{"formula": "KO4Pd2Rb3", "sg": "Cm", "xc": "SevenNet-l3i5+D3(BJ) (machine-learned potential)", "enthalpy of formation [eV per atom]": -1.04}
{"formula": "Se4SiSn", "sg": "I-4", "xc": "DFT-LDA", "remark": "doubtful: it includes the strain energy of another functional's geometry", "enthalpy of formation [eV per atom]": -0.31}